[AMSET (on HSE06's bands)] Ga6AlAs7 (R3), light: sun, lifetime: 1, gap: HSE06, bands: hse06: electron drift mobility in the PV cell = 4836.0 cm2/V·s, μ_h in the photovoltaic cell = 337.2 cm2/V·s
[r²SCAN+rVV10] Ag4ZnS3 (P1): calculated density = 6.14 g/cm3, ΔE vs. competing phases = 50 meV per atom, energy of cohesion = 3.22 eV per atom
[r²SCAN+rVV10] HfMg2As (P2/m): net magnetization = 0.00 μB/atom
[r²SCAN] Cd2CaCl6 (P-31m): static dielectric constant = 8.2
[r²SCAN+rVV10] GeTa2Te6 (C2/m): E_form = -0.24 eV per atom
[r²SCAN+rVV10] In2SiTe6 (Cm): E_form = -0.09 eV per atom
[r²SCAN+rVV10] Ag2SeO3 (P2_1/c), (110) facet: surface energy = 0.55 J/m²
[r²SCAN] Zr7N8 (Cmcm): volume per atom = 12.2 Å³ per atom
[HSE] IrFe2MnO6 (P1): theoretical bandgap energy = 1.63 eV
[r²SCAN+U] Mn2CoZnMgLiO8 (P4_3): volume per atom = 9.8 Å³ per atom
[r²SCAN] Ru2Fe (Cmcm): maximum magnetic moment on an individual atom = 2.84 μ_B, energy of the lowest non-ferromagnetic order relative to the ferromagnetic state = -245 meV per magnetic atom
[r²SCAN] Mg2Ge3O8 (C2/m): bulk modulus B = 162 GPa
[r²SCAN] Zr4V3CrAs4 (P21/m), (001) surface: surface energy = 1.97 J/m²
[r²SCAN] Cs2CoO3 (Cmcm): calculated density = 4.62 g/cm3, ΔE vs. competing phases = 19 meV per atom, energy of cohesion = 3.89 eV per atom
[r²SCAN] IrHfPtO6 (Pmn2_1) (remark: the magnetic order is undecided): net magnetization = 0.03 μB/atom
[r²SCAN] Bi7Mg12Sb (R-3): net magnetization = 0.00 μB/atom
[r²SCAN] Sr4O3 (Cmmm): theoretical bandgap energy = 0.06 eV
[r²SCAN+rVV10] Ti2Ni4P3 (Amm2): calculated density = 6.63 g/cm3, ΔE vs. competing phases = 18 meV per atom, energy of cohesion = 5.39 eV per atom, electronic DOS g(E_F) = 0.47 per eV per atom
[r²SCAN] Sn6Fe3Ge (C2/m): E_form = 0.23 eV per atom
[r²SCAN] Sr2Ti2RuN5 (Immm), (011) surface: surface energy = 1.33 J/m²
[r²SCAN] Ga2FeMn (I-4m2): maximum magnetic moment on an individual atom = 3.22 μ_B, J_s = 1.20 T, Fermi-level spin polarization magnitude = 64 %, energy of the lowest non-ferromagnetic order relative to the ferromagnetic state = 24 meV per magnetic atom
[r²SCAN+rVV10] SiSeF8 (P1): calculated density = 3.03 g/cm3, ΔE vs. competing phases = 6 meV per atom, energy of cohesion = 4.07 eV per atom
[r²SCAN+U] PtNi2CuO5 (Cm) (remark: the magnetic order is undecided): maximum magnetic moment on an individual atom = 1.69 μ_B, J_s = 0.24 T, Fermi-level spin polarization magnitude = 30 %
[r²SCAN+rVV10] Mn5CP2 (Pnma): calculated density = 6.37 g/cm3, ΔE vs. competing phases = 42 meV per atom, energy of cohesion = 4.43 eV per atom, electronic DOS g(E_F) = 0.07 per eV per atom
[r²SCAN] In2V5Nb (P-4m2), (102) facet: surface energy = 1.96 J/m²
[r²SCAN] Cu2Pt2Mn4N (P4/mmm): E_form = -0.49 eV per atom
[r²SCAN] BCN (R-3m): theoretical bandgap energy = 0.00 eV
[r²SCAN+rVV10] ZnAgBSe3 (Pna2_1): net magnetization = 0.00 μB/atom
[r²SCAN+rVV10] Bi7Rh7V6 (P1): volume per atom = 20.2 Å³ per atom
[r²SCAN] CoPd3Zn4 (I4/mmm): theoretical bandgap energy = 0.00 eV
[r²SCAN+D4] Cu2WS7 (P21), (001) surface: surface energy = 0.10 J/m²
[r²SCAN] Y7B3 (Cmcm): calculated density = 4.56 g/cm3, ΔE vs. competing phases = 73 meV per atom, energy of cohesion = 4.95 eV per atom, electronic DOS g(E_F) = 0.74 per eV per atom